Calculated properties

[r2SCAN meta-GGA] W-Pd compound WPd4 (No. 166), neutral H_i, supercell size: 35 atoms: largest shift of a host atom = 0.050 Å
[r2SCAN meta-GGA] Ga3AlN2P2 (Amm2), neutral P-on-Al antisite, 32-atom cell: largest shift of a host atom = 0.496 Å
[DFT (PBEsol)] Y-Co compound YCo3 (No. 12), neutral N_i, supercell size: 36 atoms: largest shift of a host atom = 0.236 Å
[r2SCAN meta-GGA] Ga2AlN3 (gallium aluminum nitride) (No. 157), neutral Al_i, supercell size: 36 atoms: largest shift of a host atom = 0.594 Å
[r²SCAN+rVV10] W2CrS4Se2 (No. 156), neutral Cr_i, supercell size: 36 atoms: largest shift of a host atom = 0.134 Å
[r2SCAN meta-GGA] B6P3AsSb2 (Cm), neutral As interstitial, 36-atom cell: largest shift of a host atom = 1.047 Å
[DFT (PBEsol)] Sn3Ge5SeTe7 (No. 1), neutral Te_i, supercell size: 32 atoms: largest shift of a host atom = 1.163 Å
[r2SCAN meta-GGA] ZrPdAs (zirconium palladium arsenide) (No. 157), neutral As_Pd, supercell size: 27 atoms: largest shift of a host atom = 0.361 Å
[r2SCAN meta-GGA] InCoSb (indium cobalt antimonide) (No. 216), neutral In_i, supercell size: 24 atoms: largest shift of a host atom = 2.270 Å
[HSE06 hybrid DFT] KAs4O6Br (No. 191), neutral He_i, supercell size: 36 atoms: largest shift of a host atom = 0.431 Å
[r2SCAN meta-GGA] ordered Zr0.25Ti0.75Fe (No. 123), neutral Zr_Fe, supercell size: 32 atoms: largest shift of a host atom = 0.110 Å
[r²SCAN+rVV10] WMo3SSe7 (No. 156), neutral Se_i, supercell size: 36 atoms: largest shift of a host atom = 1.719 Å
[r2SCAN meta-GGA] Al4NPAs2 (No. 25), neutral Al_i, supercell size: 32 atoms: largest shift of a host atom = 0.829 Å
[r2SCAN meta-GGA] Nb3WAl2C2 (P3m1), neutral W interstitial, 32-atom cell: largest shift of a host atom = 1.757 Å
[r2SCAN meta-GGA] In6GaN7 (indium gallium nitride) (No. 148), neutral H_i, supercell size: 28 atoms: largest shift of a host atom = 0.358 Å
[r2SCAN meta-GGA] CrTi2NbN4 (R3m), neutral N interstitial, 32-atom cell: largest shift of a host atom = 0.261 Å